Simulation summary

Crystal  System  Method  Remark  Isotropic ¹⁷O hyperfine coupling a [MHz]  Axial ¹⁷O hyperfine coupling b (A∥ = a + 2b) [MHz]  Quadrupole coupling eQVzz/h of ¹⁷O [MHz]  Field-gradient asymmetry η  Net spin on the atom (in its Voronoi cell) [electrons]  Net s spin on the atom (in its PAW sphere) [electrons]
ferroelectric orthorhombic HfO₂  Y_Hf-V_O associate, charge +2, spin 1/2, on the O site with 3 Hf at a mean 2.10 Å, about C1 symmetry, nucleus: O with 3 Hf at 2.03 to 2.18 Å, 4.95 Å from the atom with the most spin  HSE06  the electron may be partly the host's own  -3.13  -3.39  1.81  0.33  0.018  0.001